Simulation summary

gas-phase reaction Mo(NtBu)2Me2 → Mo(NtBu)2Me + Me; PBE0-D3(BJ); bond dissociation enthalpy at 298 K 287.6 kJ/mol; reaction entropy at 298 K and 1 bar 168 J/(mol K)
gas-phase reaction Ru(CO)3(tBu-dad) → Ru(CO)3 + tBu-dad, tBu-dad: 1,4-di-tert-butyl-1,4-diazabutadiene; PBE0-D3(BJ) (remark: not checked against measurements); bond dissociation enthalpy at 298 K 267.0 kJ/mol; reaction entropy at 298 K and 1 bar 227 J/(mol K)
gas-phase reaction SnH3(NH2) → SnH2(NH2) + H; r2SCAN-D4//PBE0-D3(BJ); bond dissociation enthalpy at 298 K 288.4 kJ/mol
gas-phase reaction AlCl2Br → AlCl2 + Br; ωB97M-V//PBE0-D3(BJ) (remark: not checked against measurements); bond dissociation enthalpy at 298 K 410.2 kJ/mol; Gibbs energy of reaction at 298 K and 1 bar 371 kJ/mol; Gibbs energy of reaction at 500 K and 1 bar 344 kJ/mol; Gibbs energy of reaction at 700 K and 1 bar 318 kJ/mol
gas-phase reaction HfI → Hf + I; PBE0-D3(BJ) (remark: not checked against measurements; spin-orbit coupling is treated only roughly); bond dissociation enthalpy at 298 K 305.2 kJ/mol; reaction entropy at 298 K and 1 bar 91 J/(mol K)
gas-phase reaction ZrCp(NMe2)3 → Zr(NMe2)3 + Cp; ωB97M-V//PBE0-D3(BJ) (remark: not checked against measurements); bond dissociation enthalpy at 298 K 412.0 kJ/mol; Gibbs energy of reaction at 298 K and 1 bar 351 kJ/mol; Gibbs energy of reaction at 500 K and 1 bar 309 kJ/mol; Gibbs energy of reaction at 700 K and 1 bar 269 kJ/mol
gas-phase reaction AlMe2(O2CH) → AlMe2 + O2CH; r2SCAN-D4//PBE0-D3(BJ) (remark: not checked against measurements); bond dissociation enthalpy at 298 K 539.4 kJ/mol
the gas-phase reaction BaCp2 → BaCp + Cp; r2SCAN-D4//PBE0-D3(BJ) (remark: not checked against measurements); bond dissociation enthalpy at 298 K 362.2 kJ/mol
gas-phase reaction ZnMe2(NMe3) → ZnMe2 + NMe3; ωB97M-V//PBE0-D3(BJ) (remark: not checked against measurements); bond dissociation enthalpy at 298 K 39.0 kJ/mol; Gibbs energy of reaction at 298 K and 1 bar -3 kJ/mol; Gibbs energy of reaction at 500 K and 1 bar -32 kJ/mol; Gibbs energy of reaction at 700 K and 1 bar -60 kJ/mol
gas-phase reaction Cu(hfac)2(NH3) → Cu(hfac)2 + NH3, hfac: hexafluoroacetylacetonato; r2SCAN-D4//PBE0-D3(BJ) (remark: this method missed its lab check); bond dissociation enthalpy at 298 K 57.3 kJ/mol
gas-phase reaction GeEt2 → GeEt + Et; r2SCAN-D4//PBE0-D3(BJ); bond dissociation enthalpy at 298 K 234.2 kJ/mol
gas-phase reaction W(CO)5(thf) → W(CO)4(thf) + CO, thf: tetrahydrofuran; ωB97M(2)//PBE0-D3(BJ) (remark: this method missed its lab check); bond dissociation enthalpy at 298 K 158.8 kJ/mol
gas-phase reaction MoCl4(OH) → MoCl3(OH) + Cl; ωB97M-V//PBE0-D3(BJ); bond dissociation enthalpy at 298 K 201.0 kJ/mol; Gibbs energy of reaction at 298 K and 1 bar 159 kJ/mol; Gibbs energy of reaction at 500 K and 1 bar 130 kJ/mol; Gibbs energy of reaction at 700 K and 1 bar 101 kJ/mol
the gas-phase reaction Hf(NMe2)3(OSiH3) → Hf(NMe2)2(OSiH3) + NMe2; r2SCAN-D4//PBE0-D3(BJ) (remark: not checked against measurements); bond dissociation enthalpy at 298 K 364.2 kJ/mol
gas-phase reaction Al(CH2SiMe3)Cl2 → AlCl2 + CH2SiMe3; r2SCAN-D4//PBE0-D3(BJ) (remark: not checked against measurements); bond dissociation enthalpy at 298 K 332.0 kJ/mol
gas-phase reaction W(CO)5(py) → W(CO)5 + pyridine, py: pyridine; ωB97M-V//PBE0-D3(BJ) (remark: this method missed its lab check); bond dissociation enthalpy at 298 K 153.7 kJ/mol; Gibbs energy of reaction at 298 K and 1 bar 103 kJ/mol; Gibbs energy of reaction at 500 K and 1 bar 66 kJ/mol; Gibbs energy of reaction at 700 K and 1 bar 29 kJ/mol
gas-phase reaction Mg(SiMe3)2 → Mg(SiMe3) + SiMe3; ωB97M-V//PBE0-D3(BJ) (remark: not checked against measurements); bond dissociation enthalpy at 298 K 228.6 kJ/mol; Gibbs energy of reaction at 298 K and 1 bar 179 kJ/mol; Gibbs energy of reaction at 500 K and 1 bar 142 kJ/mol; Gibbs energy of reaction at 700 K and 1 bar 106 kJ/mol
gas-phase reaction Ir(Me-amd)3 → Ir(Me-amd)2 + Me-amd, Me-amd: N,N'-dimethylacetamidinato; ωB97M-V//PBE0-D3(BJ) (remark: not checked against measurements); bond dissociation enthalpy at 298 K 269.4 kJ/mol; Gibbs energy of reaction at 298 K and 1 bar 211 kJ/mol; Gibbs energy of reaction at 500 K and 1 bar 169 kJ/mol; Gibbs energy of reaction at 700 K and 1 bar 126 kJ/mol
gas-phase reaction Se(NiPr2)2 → Se(NiPr2) + NiPr2; PBE0-D3(BJ) (remark: not checked against measurements); bond dissociation enthalpy at 298 K 146.5 kJ/mol; reaction entropy at 298 K and 1 bar 210 J/(mol K)
the gas-phase reaction Co(CO)2(NO)(CNMe) → Co(CO)(NO)(CNMe) + CO, CNMe: methyl isocyanide; ωB97M-V//PBE0-D3(BJ) (remark: this method missed its lab check; the functionals disagree widely; spin-contaminated); bond dissociation enthalpy at 298 K 112.1 kJ/mol; Gibbs energy of reaction at 298 K and 1 bar 63 kJ/mol; Gibbs energy of reaction at 500 K and 1 bar 29 kJ/mol; Gibbs energy of reaction at 700 K and 1 bar -5 kJ/mol
gas-phase reaction Mg(acac)2(OH2) → Mg(acac)2 + H2O, acac: acetylacetonato; ωB97M-V//PBE0-D3(BJ) (remark: not checked against measurements); bond dissociation enthalpy at 298 K 41.2 kJ/mol; Gibbs energy of reaction at 298 K and 1 bar 6 kJ/mol; Gibbs energy of reaction at 500 K and 1 bar -18 kJ/mol; Gibbs energy of reaction at 700 K and 1 bar -42 kJ/mol
gas-phase reaction BMe2(OEt) → BMe2 + OEt; ωB97M-V//PBE0-D3(BJ) (remark: not checked against measurements); bond dissociation enthalpy at 298 K 570.3 kJ/mol; Gibbs energy of reaction at 298 K and 1 bar 512 kJ/mol; Gibbs energy of reaction at 500 K and 1 bar 471 kJ/mol; Gibbs energy of reaction at 700 K and 1 bar 430 kJ/mol
gas-phase reaction Ga(tBu)3 → Ga(tBu)2 + tBu; ωB97M-V//PBE0-D3(BJ) (remark: not checked against measurements); bond dissociation enthalpy at 298 K 251.2 kJ/mol; Gibbs energy of reaction at 298 K and 1 bar 185 kJ/mol; Gibbs energy of reaction at 500 K and 1 bar 140 kJ/mol; Gibbs energy of reaction at 700 K and 1 bar 95 kJ/mol
gas-phase reaction CuCl(SMe2) → CuCl + Me2S; ωB97M(2)//PBE0-D3(BJ) (remark: this method missed its lab check); bond dissociation enthalpy at 298 K 190.3 kJ/mol
gas-phase reaction Fe(CO)4(NCMe) → Fe(CO)4 + MeCN, NCMe: acetonitrile; ωB97M-V//PBE0-D3(BJ) (remark: this method missed its lab check; unsure, as CCSD(T) disagrees; a ground state's spin is unsure); bond dissociation enthalpy at 298 K 83.3 kJ/mol; Gibbs energy of reaction at 298 K and 1 bar 32 kJ/mol; Gibbs energy of reaction at 500 K and 1 bar -5 kJ/mol; Gibbs energy of reaction at 700 K and 1 bar -42 kJ/mol
the gas-phase reaction GaCl3(NHMe2) → GaCl3 + HNMe2; PBE0-D3(BJ) (remark: this method missed its lab check); bond dissociation enthalpy at 298 K 154.3 kJ/mol; reaction entropy at 298 K and 1 bar 164 J/(mol K)
gas-phase reaction ZrCl3(StBu) → ZrCl3 + StBu; PBE0-D3(BJ) (remark: not checked against measurements); bond dissociation enthalpy at 298 K 350.0 kJ/mol; reaction entropy at 298 K and 1 bar 174 J/(mol K)
the gas-phase reaction CuCl(OH2) → CuCl + H2O; ωB97M(2)//PBE0-D3(BJ) (remark: this method missed its lab check); bond dissociation enthalpy at 298 K 129.3 kJ/mol
gas-phase reaction TiEtCl3 → TiEtCl2 + Cl; ωB97M-V//PBE0-D3(BJ); bond dissociation enthalpy at 298 K 396.5 kJ/mol; Gibbs energy of reaction at 298 K and 1 bar 355 kJ/mol; Gibbs energy of reaction at 500 K and 1 bar 327 kJ/mol; Gibbs energy of reaction at 700 K and 1 bar 299 kJ/mol
gas-phase reaction PdCl2(cod) → PdCl2 + cod, cod: 1,5-cyclooctadiene; ωB97M-V//PBE0-D3(BJ) (remark: not checked against measurements; unsure, as CCSD(T) disagrees; spin-orbit coupling is treated only roughly); bond dissociation enthalpy at 298 K 263.3 kJ/mol; Gibbs energy of reaction at 298 K and 1 bar 205 kJ/mol; Gibbs energy of reaction at 500 K and 1 bar 166 kJ/mol; Gibbs energy of reaction at 700 K and 1 bar 128 kJ/mol
the gas-phase reaction InMe3(OH2) → InMe3 + H2O; r2SCAN-D4//PBE0-D3(BJ) (remark: this method missed its lab check); bond dissociation enthalpy at 298 K 40.3 kJ/mol
the gas-phase reaction AlF3(C2H4) → AlF3 + C2H4; r2SCAN-D4//PBE0-D3(BJ) (remark: this method missed its lab check); bond dissociation enthalpy at 298 K 73.6 kJ/mol